Calculated properties

Formula	Symmetry	System	Theory	Remark	Result	experiment
L12 Fe3Ga	-	-	r²SCAN+rVV10	-	density of electronic states g(E) within roughly 0.4 eV on either side of the Fermi level 0.439 states/eV per atom; near-E_F spin polarization -45.80 %; largest on-site spin moment 2.578 μ_B	Fe3Ga (Fm-3m): ordered moment 1.5 μB (for Fe, 298 K, site A)
Y2Ir4Ge3Si	P-4m2, #115	neutral Ir vacancy (site 3 of 3), 30-atom cell	HSE12s	-	density of electronic states g(E) within roughly 0.4 eV on either side of the Fermi level 0.337 states/eV per atom	-
Zr6BI12	R-3, #148	neutral antisite Zr on the I sublattice (3-fold site), 38-atom cell	DFT-LDA	-	density of electronic states g(E) within roughly 0.4 eV on either side of the Fermi level 0.354 states/eV per atom	-
Ti2Mo2S5Te3	P3m1	neutral Te vacancy (site 3 of 3), 36-atom cell	HSE06 hybrid DFT	-	density of electronic states g(E) within roughly 0.4 eV on either side of the Fermi level 0.231 states/eV per atom	-
Ca2MnPd3As4	P-4m2	Cd substituting for Ca, 1 in 8	r2SCAN meta-GGA	-	density of electronic states g(E) within roughly 0.4 eV on either side of the Fermi level 0.377 states/eV per atom; near-E_F spin polarization 12.88 %; largest on-site spin moment 4.077 μ_B	-
TiPd14Sn	P4/mmm, #123	neutral Pd vacancy (site 5 of 5), 32-atom cell	optPBE-vdW	-	density of electronic states g(E) within roughly 0.4 eV on either side of the Fermi level 0.980 states/eV per atom	-
Mg6MnFeO8	P4/mmm, #123	-	AM05	-	density of electronic states g(E) within roughly 0.4 eV on either side of the Fermi level 0.224 states/eV per atom; near-E_F spin polarization 78.89 %; largest on-site spin moment 4.218 μ_B	-
Hf4SnC2Bi	P-6m2, #187	Al dopant on a Sn site, 1 in 4	r²SCAN+SOC	-	density of electronic states g(E) within roughly 0.4 eV on either side of the Fermi level 0.377 states/eV per atom	-
HfTiGe	P4/nmm, #129	neutral antisite Ge on the Ti sublattice, 24-atom cell	HSE06 hybrid DFT	-	density of electronic states g(E) within roughly 0.4 eV on either side of the Fermi level 0.461 states/eV per atom	-
SrIr2GaSn	Cmme, #67	Bi dopant on a Sn site, 1 in 6	vdW-DF	-	density of electronic states g(E) within roughly 0.4 eV on either side of the Fermi level 0.450 states/eV per atom	-
Ti5In	Amm2, #38	-	revTPSS	-	density of electronic states g(E) within roughly 0.4 eV on either side of the Fermi level 1.288 states/eV per atom	-
PtSeTe	P3m1, #156	neutral Se vacancy (site 4 of 4), 36-atom cell	HSE06 hybrid DFT	-	density of electronic states g(E) within roughly 0.4 eV on either side of the Fermi level 0.279 states/eV per atom	-
rock-salt HfN	Fm-3m, #225	Li dopant on a Hf site, 25% Li	BLYP	-	density of electronic states g(E) within roughly 0.4 eV on either side of the Fermi level 0.120 states/eV per atom	-
Sr2CaRuO6	P21/c, #14	Ir dopant on a Ru site, 1 in 4	HSE06 hybrid DFT	-	density of electronic states g(E) within roughly 0.4 eV on either side of the Fermi level 0.018 states/eV per atom; M_tot per cell 9 μ_B; largest on-site spin moment 1.454 μ_B	-
Mg7In	C2/m, #12	neutral antisite In on the Mg sublattice (next to 2 In and 10 Mg), 32-atom cell	r2SCAN meta-GGA	-	density of electronic states g(E) within roughly 0.4 eV on either side of the Fermi level 0.382 states/eV per atom	-
Pd5AuAs	P4/mmm, #123	-	vdW-DF-cx	-	density of electronic states g(E) within roughly 0.4 eV on either side of the Fermi level 0.537 states/eV per atom	-
HfZr2S2Te3Se	Cm, #8	-	DFT (PBEsol)	-	density of electronic states g(E) within roughly 0.4 eV on either side of the Fermi level 0.242 states/eV per atom	-
VB3	R-3m, #166	neutral vanadium vacancy, 32-atom cell	HISS	-	density of electronic states g(E) within roughly 0.4 eV on either side of the Fermi level 0.200 states/eV per atom	-
CrFeRh14	P4/mmm, #123	neutral antisite Fe on the Rh sublattice (site 2 of 5), 32-atom cell	DFT (PBEsol)	-	density of electronic states g(E) within roughly 0.4 eV on either side of the Fermi level 1.202 states/eV per atom; near-E_F spin polarization 9.16 %; M_tot per cell 10.56 μ_B; largest on-site spin moment 2.936 μ_B	-
V4AuC2S	P-6m2, #187	neutral S vacancy, 32-atom cell	BEEF-vdW	-	density of electronic states g(E) within roughly 0.4 eV on either side of the Fermi level 0.722 states/eV per atom	-
ScRh6Ga5	C2/m, #12	neutral antisite Sc on the Rh sublattice (next to 7 Ga, 6 Rh and 1 Sc), 36-atom cell	HSE06 hybrid DFT	-	density of electronic states g(E) within roughly 0.4 eV on either side of the Fermi level 0.262 states/eV per atom	-
ScHf5N5	P-1, #2	P dopant on a N site (site 2 of 3), 1 in 15	MS1	-	density of electronic states g(E) within roughly 0.4 eV on either side of the Fermi level 0.317 states/eV per atom	-
MnSn2SbO8	Cmmm	Al substituting for Sn, 1 in 4	PBEsol+U	-	density of electronic states g(E) within roughly 0.4 eV on either side of the Fermi level 0.036 states/eV per atom; near-E_F spin polarization 97.82 %; M_tot per cell 7 μ_B; largest on-site spin moment 3.831 μ_B	-
Rh2Ga2Ge	C2/m, #12	-	DFT (PBEsol)	-	density of electronic states g(E) within roughly 0.4 eV on either side of the Fermi level 0.510 states/eV per atom	-
ordered Sn0.25Si0.25Ge0.5	P3m1, #156	neutral Ge vacancy (next to 3 Ge and 1 Sn), 32-atom cell	DFT-LDA	-	density of electronic states g(E) within roughly 0.4 eV on either side of the Fermi level 0.214 states/eV per atom	-
Hf6O	P-31m, #162	-	r²SCAN+D3(BJ)-ATM	-	density of electronic states g(E) within roughly 0.4 eV on either side of the Fermi level 0.563 states/eV per atom	-
Pt4Cu3Sn	I4/mmm, #139	neutral interstitial N atom, 32-atom cell	optB88-vdW	-	density of electronic states g(E) within roughly 0.4 eV on either side of the Fermi level 0.391 states/eV per atom	-
Ni4CuIn	F-43m, #216	Ag dopant on a Ni site, 1 in 16	vdW-DF	not the ground state; doubtful	density of electronic states g(E) within roughly 0.4 eV on either side of the Fermi level 0.982 states/eV per atom	-
IrRhZnGa	F-43m, #216	Pd dopant on an Ir site, 12.5% Pd	SOGGA	-	density of electronic states g(E) within roughly 0.4 eV on either side of the Fermi level 0.281 states/eV per atom	-
Y3PdCu2	P4/mmm, #123	neutral Y vacancy (next to 4 Cu and 4 Pd), 24-atom cell	r2SCAN meta-GGA	-	density of electronic states g(E) within roughly 0.4 eV on either side of the Fermi level 0.680 states/eV per atom	-
SrAg6As2	P4/mmm, #123	-	r2SCAN meta-GGA	-	density of electronic states g(E) within roughly 0.4 eV on either side of the Fermi level 0.294 states/eV per atom	-
infinite-layer BaCuO2	-	-	HSE06 hybrid DFT	-	density of electronic states g(E) within roughly 0.4 eV on either side of the Fermi level 0.151 states/eV per atom; Voigt–Reuss–Hill shear modulus 59.84 GPa; aggregate Young's modulus Y (VRH) 151.5 GPa; C11 197.0 GPa; C12 99.66 GPa; C13 52.84 GPa	-